Computed values

With HSE06, we obtain for Be on B's site next to a vacancy of N in BN (space group F-43m) (charge -1, spin 1/2, about Cs symmetry, nucleus: N with 3 B at 1.52 to 1.53 Å and 1 Be at 1.70 Å, 4.06 Å from the atom with the most spin) a ¹⁴N isotropic hyperfine coupling constant of 3.48 MHz, a ¹⁴N anisotropic hyperfine constant b (A∥ = a + 2b) of 0.70 MHz, a CQ(¹⁴N) of -1.86 MHz, an electric field gradient asymmetry parameter of 0.07, an atomic spin population (Voronoi partitioning) of 0.011 electrons and a l = 0 projected spin population in the atom's PAW sphere of 0.001 electrons.
With PBEsol ΔSCF on r2SCAN geometries, we obtain for a substitutional Ge impurity at the La site in hexagonal La2O3 (space group P-3m1, No. 164) (charge -3, atom: O with 3 La at 2.28 to 2.33 Å, 2.5 Å from the defect) (remark: such values missed their lab check) an O 1s binding energy shift with respect to the corresponding site in the pristine bulk of -0.74 eV and a ΔEB(O 1s) relative to the perfect-crystal O site average of -0.61 eV.
With harmonic transition-state theory on rev-vdW-DF2, we obtain for the reaction IrF6* → IrF5* + F* on Ir(211) precovered with 6.4 CH3 per nm² (1.09 nm² cell) (remark: this method missed its lab check on clean surfaces' barriers; may be too fast, as any rise to the separated fragments isn't counted) a log10 of the rate constant of the forward reaction in s⁻¹ at 200 °C of 9.5, a log10 of the rate constant of the forward reaction in s⁻¹ at 300 °C of 10.1, a log10 of the rate constant of the forward reaction in s⁻¹ at 400 °C of 10.5 and a log10 of the unblocked reaction probability per gas-surface encounter at 300 °C (no blocking by the layer) of 0.0.
With r2SCAN+rVV10, we obtain for the Ruddlesden-Popper phase Ba4Zr3O10 ((001) film at 0% biaxial strain, space group I4/mmm) (remark: not checked against measurements) a mean bond distance around Ba of 2.914 Å, a length of the shortest bond to any barium atom of 2.627 Å, an effective coordination number (ECN) of barium of 10.3, a largest barium shift from the ideal position of 0.06 Å, a mean bond distance around Zr of 2.099 Å and a length of the shortest bond to any zirconium atom of 2.089 Å.
Calculations on the band of the Hf-O stretch of O bonded to Hf and Mo (mixed with the skeletal bend at Mo bonded to four F and three O; symmetric Mo-F stretch of F bonded to Hf and Mo; one mode per cell) at the reacting site after the step O-MoF5* + H2O → O-MoF4(OH)* + HF (earlier: MoF6 binds at O-H and loses F as HF) on hydroxylated (-111)-oriented monoclinic HfO2 surface with 2.3 × 10¹⁴ terminal and 2.3 × 10¹⁴ bridging OH per cm² (1.3 nm² cell) with r2SCAN+rVV10 (remark: not checked against measurements; other bonds also changed, which the equation doesn't show; the product may have lower forms; less sure, as it couples to atoms that were held) yield an out-of-plane IR intensity per cell of 25 km/mol.
With rev-vdW-DF2//r2SCAN+rVV10, we obtain for the removal of one surface atom as AuCl3(g) on Cl-covered Au(111) at a coverage of 20.6 Cl atoms/nm², starting from the clean surface (0.87 nm² cell) (remark: not checked against measurements; a lower structure may exist; a rebuilt layer, which a real surface needn't reach; an upper bound) a removal energy at the easiest site found, with any ligands taken from the surface of 1.49 eV.
With PBEsol, we obtain for an isolated Na adatom on Rh(110) a nearest-neighbor Rh distance at the saddle point of the minimum-barrier hop of 2.82 Å, a saddle-point height over the outermost atom of the clean surface, lowest-energy hopping path of 2.03 Å, a Bader charge at the saddle point of the lowest-barrier hop of 0.81 e and an adatom local spin magnetic moment, magnitude, by Hirshfeld analysis at the saddle of the minimum-barrier hop of 0.00 μB.
Calculations on an H on metal at an O vacancy holding one H (charge +1) in amorphous In-Zn oxide (In:Zn = 1:3) with LAK on r2SCAN geometries (remark: such values missed their lab check, which had only other elements; a learned potential made the glass; some sites aren't minima in HSE06; some sites include a lasting rearrangement of the glass) yield a ²H nuclear quadrupole coupling constant C_Q (mean absolute value, 21 sites) of 0.051 MHz, a minimum magnitude of the ²H quadrupolar coupling constant C_Q over 21 sites of 0.029 MHz, a highest absolute value of C_Q(²H) across 21 sites of 0.092 MHz, a spread (1 s.d.) in the absolute value of the nuclear quadrupole coupling constant C_Q of ²H among 21 sites of 0.016 MHz, a size of the quadrupole coupling C_Q of ²H, mean over the 7 sites where it's bonded to 1 In and 1 Zn of 0.059 MHz and a size of the quadrupole coupling C_Q of ²H, mean over the 3 sites where it's bonded to 1 In and 2 Zn of 0.044 MHz.